Simulation summary

Calculations on HfTiMoNi(110) in P4mm (4.5 Å film) with DFT-HSE06 (remark: doubtful: it includes the strain energy of another functional's geometry) yield a surface energy of 2.12 J/m2.

With r2SCAN+D4, we obtain for the $\mathrm{Bi_{S}}$ defect in Na$_2$HSI in P-1 (1 in 6) a net spin magnetization integrated over the cell of 1 μB.

Calculations on the $\mathrm{O_{i}}$[0] defect in Ca$_2$Ag$_4$ZnAl$_3$ in P-4m2 (30-atom cell) with SG4 yield a density of electronic states g(E) within roughly 0.4 eV on either side of the Fermi level of 0.443 states/eV per atom.

Calculations on Li substituting for Mg in MgW2O6 in Pmn21 (1 in 4) with WC yield a density of electronic states g(E) within roughly 0.4 eV on either side of the Fermi level of 0.296 states/eV per atom.

With rigid-ion Morse (force field), we obtain for LiNbO3-type ZnSnO$_3$ in R3c an elastic tensor component C$_{44}$ of 97.86 GPa, a Voigt-Reuss-Hill Poisson ratio ν$_{VRH}$ of 0.270, a longitudinal sound velocity v$_l$ (polycrystalline) of 6.665 km s⁻¹, a polycrystalline transverse sound velocity of 3.741 km s⁻¹ and a Debye temperature from elastic constants of 556.9 K.

Calculations on Ti2TaAl3 in Cmmm with PET-OMAD-S (machine-learned potential) yield a cell volume per atom of 15.9 Å³/atom.

Calculations on MnAsSe(001) in P2$_1$/c (10.7 Å film) with DFT-PBEsol yield a surface energy of 0.81 J/m2.

With DFT-PBEsol, we obtain for the $\mathrm{Ti_{Ni}}$[0] defect in TiNiAl$_2$ in P4/mmm (32-atom cell) a density of electronic states g(E) within roughly 0.4 eV on either side of the Fermi level of 0.644 states/eV per atom.

With DFT-PBEsol, we obtain for the $\mathrm{Vac_{Pb}}$[0] defect (site 1 of 3) in alamosite (PbSiO$_3$) (60-atom cell, from the pure elements) a formation energy of 4.51 eV.

Calculations on the (100) surface of GdAlO3 perovskite in Pnma (5.3 Å film) with rigid-ion Morse (force field) yield a surface energy of 1.51 J/m2.

Calculations on a neutral Ga-on-Al antisite in InGa5Al2N8 in C222 (32-atom cell) with r2SCAN+rVV10 yield a computed max. energy gap near E$_F$ of 2.112 eV and a computed occupied-unoccupied gap of 2.112 eV.

Calculations on HfZrVS$_6$ in R3 with PBEsol+DMFT yield a largest persistent d-electron local moment in the paramagnet of 1.072 μB and a highest instantaneous on-site magnetic moment of the d electrons of 1.905 μB.

Calculations on the $\mathrm{Ti_{Zr}}$ defect in ZrPdSi in Pnma (1 in 8) with DFT-r2SCAN yield a lattice parameter a of 6.610 Å, a b of 3.876 Å, a lattice constant c of 7.591 Å, an avg. dopant–NN distance (15 neighbors) of 3.030 Å and a relative variation of the volume per atom of -1.233 %.

Calculations on TaW$_2$MoN$_4$(11-20) in P-6m2 (5.7 Å film) with DFT-HSE06 yield a computed bandgap of 0.00 eV.

With GW (G0W0 from r2SCAN), we obtain for Ba$_8$CaSe$_3$Te$_6$ in P31m a computed bandgap of 2.87 eV.

Calculations on the (001) surface of Au2Al in Pnma (17.7 Å film) with r2SCAN+SOC yield a density of electronic states g(E) within roughly 0.2 eV on either side of the Fermi level of 0.282 states/eV per atom.

Calculations on the (100) surface of Pd3Au in I4/mmm (9.8 Å film) with v2-sregTM yield an E$_{vac}$ − E$_F$ of 5.19 eV.

Calculations on a neutral Zr vacancy (site 2 of 2) in ZrPdAs in P63/mmc (36-atom cell) with r2SCAN+D3(BJ)-ATM yield a computed occupied-unoccupied gap of 0.000 eV.

With DFT-r2SCAN, we obtain for W$_5$As$_4$(110) in I4/m (6.8 Å film) a density of electronic states g(E) within roughly 0.2 eV on either side of the Fermi level of 0.609 states/eV per atom.

Calculations on Sc$_2$Te$_3$ in C2/c with DFT-HSE06 yield a computed minimum vertical band gap of 0.991 eV.

With MACE-MPA-0 (machine-learned potential), we obtain for Pt$_3$AgO$_6$ in Cmmm a cell volume per atom of 12.1 Å³/atom.

Calculations on Y$_3$Fe$_2$B$_2$N$_3$(100) in I4/mmm (3.4 Å film) with vdW-DF2 (remark: doubtful: it includes the strain energy of another functional's geometry) yield a surface energy of 1.82 J/m2.

Calculations on ZrIn2Ga in P4/mmm with r2SCAN+SOC yield a density of electronic states g(E) within roughly 0.4 eV on either side of the Fermi level of 0.407 states/eV per atom.

With PBEsol+DMFT, we obtain for Ni$_8$Sb(001) in I4/mmm (3.6 Å film) a largest persistent d-electron local moment in the paramagnet of 0.505 μB, a highest instantaneous on-site magnetic moment of the d electrons of 1.026 μB and a QP mass enhancement of 3.309.

Calculations on the (110) surface of W2IrPt in P4/mmm (7.7 Å film) with PET-OMat-S (machine-learned potential) yield a surface energy of 2.93 J/m2.

Calculations on ZrTaCoSi$_2$ in I-4m2 with DFT-PBEsol yield a bulk modulus B of 173 GPa.

With DFT-PBEsol, we obtain for Ca$_2$Pd(10-10) in P-62m (20.5 Å film) a surface energy of 0.55 J/m2.

With DFT-PBEsol, we obtain for the $\mathrm{Vac_{F}}$[0] defect in NiRhF$_6$ in R-3 (32-atom cell) (remark: doubtful: the moment doesn't fit the electron count, so bands are partly filled on this k-mesh) a density of electronic states g(E) within roughly 0.4 eV on either side of the Fermi level of 0.693 states/eV per atom, a spin polarization P close to the Fermi level of -37.49 %, a net spin magnetization integrated over the cell of 10.88 μB and a largest single-site spin moment (m$_{max}$) of 1.738 μB.

With r2SCAN+D4, we obtain for P substituting for Se in MgCdZn2Se4 in I-42m (1 in 16) a substitution energy of 2.43 eV.

Calculations on Zn$_2$VO$_4$ in Fd-3m with MACE-MPA-0 (machine-learned potential) yield a cell volume per atom of 11.1 Å³/atom.

Calculations on a substitutional Ag impurity at the Be site in zinc-blende beryllium selenide (1 in 27) with DD-PBE0 yield a computed max. energy gap near E$_F$ of 2.552 eV and a largest single-site spin moment (m$_{max}$) of 0.147 μB. As measured, undoped BeSe (F-43m) has a band gap of 4.2 eV.

Calculations on MgIn$_8$ in I4/mmm with DFT-r2SCAN yield a lattice parameter a of 9.550 Å, a lattice constant c of 5.035 Å, a mass density of 6.820 g/cm^3, a ⟨d$_{NN}$⟩ of 3.168 Å and a closest atom–atom distance of 3.157 Å.